Computed values

| Formula | Symmetry | Case | Theory | Electronic density of states near the Fermi level (within about 0.4 eV) [states/eV per atom] |
|---|---|---|---|---|
| Hf2MoPtSi2 | #26 | - | HSE06 | 0.493 |
| HfTiAsP | P-6m2 | - | LDA | 0.354 |
| Pt2NiCu9 | #164 | - | vdW-DF3-opt1 | 0.576 |
| Nb5Ir7 | Pmm2 | Ta substituting for Nb (site 2 of 3), 20% Ta | r2SCAN | 0.750 |